Calculated properties

rev-vdW-DF2//r2SCAN+rVV10 run on clean (0001) surface of ruthenium, reaction Hf(NMe2)4 → Hf(NMe2)3* + NMe2* (Hf(NMe2)4 = tetrakis(dimethylamido)hafnium) at a full inhibitor layer of aniline (bound by aniline → C6H6N* + ½ H2; 1.9 per nm²), supercell area of 1.57 nm² (remark: not checked against measurements; from a constrained structure, not a true saddle) finished: E_TS − E(separated reactants) = 0.64 eV, energy barrier with respect to the adsorbed state = 1.53 eV, TS energy on the inhibited surface relative to that on the uninhibited surface, each at its best site = 3.20 eV
ωB97M-V//r2SCAN+rVV10 run on amorphous SiO2 with 4.1 OH/nm², reaction [CO2]H* + RuO4 → [CO2]ORuO2(OH)* at a full inhibitor layer of HCOOH (bound by HCOOH + OH* → CHO2* + H2O; 4.1 per nm²), supercell area of 1.45 nm² (remark: not checked against measurements; an unconfirmed saddle; one patch of a glass that a learned potential made; the slab has a lower form) finished: E_TS − E(separated reactants) = 0.48 eV, energy barrier with respect to the adsorbed state = 1.16 eV
optB88-vdW//r2SCAN+rVV10 run on a-Si3N4 surface bearing 4.3 NH2 groups and 4.3 NH groups per nm², reaction N-H* + MoCl5 → N-MoCl4* + HCl at a full inhibitor layer of dichlorodimethylsilane (bound by SiMe2Cl2 + H* → SiC2H6Cl* + HCl; 2.6 per nm²), supercell area of 1.16 nm² (remark: not checked against measurements; from a constrained structure, not a true saddle; its edge-sharing tetrahedra may be unusually reactive; one patch of a glass that a learned potential made; the slab has a lower form) finished: E_TS − E(separated reactants) = 0.27 eV, TS energy on the inhibited surface relative to that on the uninhibited surface, each at its best site = 1.29 eV